With HSE06 on r2SCAN+rVV10 geometries, we obtain for layered hexagonal (held flat) AlN with Zn on 12.5% of the cation sites and Zr on 12.5% of the cation sites (stress-free, one quasi-random Al36Zn6Zr6N48 cell) (remark: not checked against measurements) a highest filled level relative to the wurtzite phase's (aligned at the anions) of 0.90 eV and a lowest empty level relative to the wurtzite phase's (aligned at the anions) of 0.16 eV.

With r²SCAN, we obtain for a Ga atom (with a share of the trapped electrons; neighbours O at 1.90, 1.90, 2.02 and 2.18 Å; nearest metal In at 2.65 Å; 1.71 Å from the defect) at an O vacancy holding one H (charge -1; as H on metal; the missing O was bonded to 1 In and 2 Ga; nearest metals In at 1.5 Å, Ga at 1.7 Å, Ga at 2.7 Å, Ga at 3.5 Å and In at 3.7 Å) in amorphous In-Ga-O with In:Ga = 1:1 (remark: not checked against measurements; a learned potential made the glass; metals trap two of the electrons, and in HSE06 such forms are almost never as stable as charge +1; without the cell's charged background, about 0.2 eV higher per unit of positive charge; with the core hole its sign may differ) an initial-state Ga 1s binding-energy shift (relative to its element's mean in the defect-free film) of 0.14 eV and an initial-state Ga 1s binding-energy shift (relative to the same atom without the defect) of 0.20 eV.

Calculations on the reaction Ir(CH2CHCHCH2)(Cp)* + O* → Ir(CH2CHCHCH2)* + cyclo[CH(O)CHCHCHCH]* on Ir(111) with harmonic transition-state theory on rev-vdW-DF2 (remark: this method missed its lab check on barriers; the path may rise further; only an estimate, as no saddle converged) yield a log10 of the forward rate constant in s⁻¹ (200 °C, per site at unit coverages) of 3.1, a log10 of the forward rate constant in s⁻¹ (300 °C, per site at unit coverages) of 4.7, a log10 of the forward rate constant in s⁻¹ (400 °C, per site at unit coverages) of 5.9 and a log10 of the backward rate constant in s⁻¹ (300 °C, per site at unit coverages) of -16.9.

With harmonic transition-state theory on RPBE//rev-vdW-DF2, we obtain for the surface reaction Al(CH₃)₃* + CuI* ⟶ Al(CH₃)₃I* + Cu* on the Al-terminated (001) slab of θ-phase CuAl₂ (remark: only an estimate, as no saddle converged; further bonds break past the saddle) a log10 of the forward rate constant in s⁻¹ (200 °C, per site at unit coverages) of 2.0, a log10 of the forward rate constant in s⁻¹ (300 °C, per site at unit coverages) of 3.7 and a log10 of the forward rate constant in s⁻¹ (400 °C, per site at unit coverages) of 4.8.

With scalar-relativistic Hartree-Fock, we obtain for an isolated pair of neutral O and Nb atoms (lowest electronic state found, spin-unrestricted) (remark: unlike r2SCAN's) a net number of unpaired spins (0.7 Å apart) of 3.

Calculations on wurtzite GaN with Sc on 45.8% of the cation sites (stress-free, one quasi-random Ga26Sc22N48 cell) with r²SCAN (remark: not checked against measurements) yield a longitudinal sound speed along c at open circuit of 6.81 km/s.

Calculations on the reaction [C2H4O]H* + MoCl5 → [C2H4O]MoCl4* + HCl at a full inhibitor layer of ethanol (bound by EtOH → C2H5O* + ½ H2; 4.2 per nm²) on bare Pt(111) (1.67 nm² cell, gas at 10 Pa) with transition-state theory on r2SCAN+rVV10 (remark: not checked against measurements; the reference layer relaxed to a lower form; with estimated vibrations) yield a Arrhenius activation energy of the reaction from the adsorbed state (400 °C) of 1.16 eV, a log10 of the prefactor of the reaction from the adsorbed state in s⁻¹ (400 °C) of 13.2, a log10 of the rate constant of the reaction from the adsorbed state in s⁻¹ (400 °C) of 4.5 and a log10 of the reaction probability per collision (400 °C) of -3.0.

With r2SCAN with half a core hole, we obtain for an O atom (neighbours Zn at 2.00 Å (which has 4 O), In at 2.15 Å (5 O), In at 2.19 Å (5 O), In at 2.20 Å (6 O)) in amorphous mixed oxide of indium, gallium and zinc in the atomic proportions 3:1:2 (quenched structure 2, no defects, broadening of 1 eV, energy axis shifted so the ZnO peak matches experiment) (remark: such values missed their lab check; a learned potential made the glass) an onset of the O K-edge absorption (where the cross-section reaches 0.25 Mb) of 531.72 eV, a centroid of the O K-edge absorption (over 528 to 548 eV) of 538.42 eV, a peak energy of the O K-edge absorption (1st of 2 peaks) of 534.2 eV and a peak energy of the O K-edge absorption (2nd of 2 peaks) of 537.8 eV.

With CCSD(T)//ωB97X-D3(BJ), we obtain for the gas-phase electron-impact dissociative ionization e + CF₂ClI → CFClI⁺ + F + 2e a thermochemical threshold energy at 0 K of 12.67 eV.

Calculations on the reaction (Cp)* → CHCHCHCHCH* on Co(0001) with rev-vdW-DF2 (remark: this method missed its lab check) yield an activation barrier from the adsorbed reactant of 0.79 eV.

Calculations on the reaction O-[C4H12NSi]* + Hf(NMe2)4 → O-Hf(NMe2)3* + [C4H12NSi]NMe2* (Hf(NMe2)4 = tetrakis(dimethylamido)hafnium) at a full inhibitor layer of bis(dimethylamino)dimethylsilane (bound by SiMe2(NMe2)2 + H* → SiC4H12N* + C2H7N; 2.3 per nm²), less one molecule per cell, on hydroxylated ZrO₂(1̄11) in the monoclinic phase, with 4.5 bridging OH/nm² (1.33 nm² supercell) with HSE06-D3(BJ)//r2SCAN+rVV10 (remark: not checked against measurements; an unconfirmed saddle) yield a transition-state energy (relative to the separated reactants) of 1.80 eV and an activation barrier (from the adsorbed state) of 3.90 eV.

Calculations on an extra N atom in amorphous Ta36Si14N50 (mean over cells) with r2SCAN on a learned potential's geometries (remark: a learned potential made the glass; too high, as those sites weren't relaxed in DFT) yield a median energy of its other sites above the most stable of 3.56 eV.

With HSE06, we obtain for an N vacancy with added 2 F near the interface of Al2O3 on GaN(0001) (1.5 Å into the GaN from its (0001) gallium-face interface with Al₂O₃ (interface 1)) (remark: one site in one model; the defect moves or rebonds away from this site; includes a wider rearrangement of the stack; not checked against measurements) a binding energy (positive if bound) relative to 2 free F atoms (charge +1 before and after) of 8.25 eV, a binding energy (positive if bound) relative to 2 free F atoms (Fermi level at the VBM of GaN) of 5.28 eV, a binding energy (positive if bound) relative to 2 free F atoms (Fermi level at mid-gap of GaN) of 8.25 eV and a binding energy (positive if bound) relative to 2 free F atoms (Fermi level at the CBM of GaN) of 8.25 eV.

With harmonic transition-state theory on r2SCAN+rVV10//rev-vdW-DF2, we obtain for cleavage of iodine from surface-bound SiFI, with SiF and I both staying adsorbed, on TaSi₂(101̄2) terminated by silicon (remark: the same calculation in rev-vdW-DF2 missed its lab check on barriers) a log10 of the forward rate constant in s⁻¹ (200 °C) of 11.7, a log10 of the forward rate constant in s⁻¹ (300 °C) of 11.9 and a log10 of the forward rate constant in s⁻¹ (400 °C) of 12.0.

With ωB97M-V/C-PCM//B3LYP-D4, we obtain for the aqueous-phase hydrolysis of the Ga-Sb linkage by water in the GaCl₂(H₂O)-SbH₂ cluster representing GaSb (+3 explicit H2O, pure H2O, hydrolysis) (remark: this method missed its lab check; includes the metal's uptake of water; the metal may hold too few waters) a Gibbs energy of the reactant complex relative to the separated reactants (25 °C) of -7.4 kJ/mol, a Gibbs energy of the first transition state relative to the separated reactants (H transfer, 25 °C) of 101.3 kJ/mol, a Gibbs energy of the intermediate relative to the separated reactants (with the bond whole and no new group other than water on the metal, 25 °C) of 82.8 kJ/mol, a Gibbs energy of the second transition state relative to the separated reactants (Ga-Sb breaks, 25 °C) of 75.2 kJ/mol and a Gibbs energy of the product complex relative to the separated reactants (25 °C) of 16.3 kJ/mol.

Calculations on the band of the torsion of NH2 bonded to Ga (mixed with the Ga-N stretch of NH2 bonded to Ga; the 2nd highest in wavenumber of 4 such; 2 modes per cell) on GaN(0001), with NH2 on three in four of the top Ga atoms and NH3 on the rest (1.0 nm² cell) with r2SCAN+rVV10 (remark: not checked against measurements; the slab has an unscreened polarization field) yield an infrared intensity (per cell, field normal to the surface) of 0.1 km/mol.

With optB86b-vdW on r2SCAN geometries, we obtain for a Ru-for-Al substitution (Ru_Al) in TiAlN₂ (space group I4₁/amd, no. 141) (ordered alloy) (remark: not checked against measurements) a solution energy (against bulk Ru and bulk Al) of 3.12 eV.

With B2GP-PLYP-D3(BJ)//ωB97X-D3(BJ), we obtain for the gas-phase ion-pair formation e⁻ + GeHMeCl → GeMeCl⁺ + H⁻ + e⁻ (remark: not checked against measurements) a thermochemical threshold energy at 0 K of 10.02 eV.

Calculations on the Hf-N bond-breaking reaction in wet etching of an oxidized hafnium nitride surface (modeled as the cluster Hf(OH)₃-NH₂) by aqueous OH⁻ (hydrolytic pathway, 1 M etchant, 3 added explicit waters) with LC-ωPBE-D3(BJ)/SMD//B3LYP-D4 (remark: this method missed its lab check; the change with temperature is unreliable; the metal has fewer neighbors than in many solids, so may react far more easily than its film; the metal may hold too few waters; ωB97M-V's barriers on metals are below measured ones) yield a log10 of the Eyring rate per bond in s⁻¹ (80 °C, 1 mol/L of etchant) of 5.4.

With r²SCAN, we obtain for a Ge dangling bond bonded to two Si atoms and one Ge atom near the interface between SiO₂ and fully relaxed Si₀.₂₅Ge₀.₇₅(001) (1.4 Å into the Si0.25Ge0.75 from interface 1, total charge 0, reaction: Ge• + HF → Ge-F + H) (remark: one path at one site in one model; the released atom ends up bonded, not free; not checked against measurements) a forward barrier of 1.63 eV, a reverse barrier of 1.32 eV and a reaction energy (final less initial state) of 0.31 eV.

With harmonic transition-state theory on optB88-vdW//rev-vdW-DF2, we obtain for the CH₃NH₂* fragmentation step giving CH₃* + NH₂* on a CoSi₂(110) slab with an Co/Si mixed termination (remark: the same calculation in rev-vdW-DF2 missed its lab check on barriers) a log10 of the forward rate constant in s⁻¹ (200 °C) of -6.8, a log10 of the forward rate constant in s⁻¹ (300 °C) of -3.4, a log10 of the forward rate constant in s⁻¹ (400 °C) of -0.9, a log10 of the backward rate constant in s⁻¹ (300 °C, per site at unit coverages) of -10.3 and a log10 of the reaction probability per collision from the gas (300 °C) of -10.0.

Calculations on adsorbed N₂H₄ on Ru(0001) (cyclopentadienyl precoverage 1.3 nm⁻²) (surface cell area 1.59 nm²) with optB88-vdW//rev-vdW-DF2 (remark: the same calculation in rev-vdW-DF2 missed its lab check on clean surfaces; the clean surface's cell may differ in width) yield a change in adsorption energy from the clean surface (positive if weaker) of 0.28 eV.

With RPA@PBEsol//r2SCAN+rVV10, we obtain for RuO₄/β-Si₃N₄(0001) with 6.0 OH and 6.0 NH per nm² (non-dissociative adsorption, θ = 0.67 nm⁻²) (remark: not checked against measurements; the surface is metastable, as it has a lower form) an adsorption energy (negative if bound) of -0.32 eV.

Calculations on the tetragonal polymorph of HfO₂ (P42/nmc) with silicon replacing 6.25% of the host cations (polar-phase (001) in-plane lattice, ε∥ = +1%, this phase in its lowest-energy epitaxial orientation, single quasirandom Hf₃₀Si₂O₆₄ supercell) with PBEsol (remark: the same calculation in r2SCAN+rVV10 missed its lab check; the polar phase is strongly distorted; the tetragonal cell is distorted, and is tetragonal only on average) yield an energy relative to the polar Pca21 film of -15.5 meV per formula unit.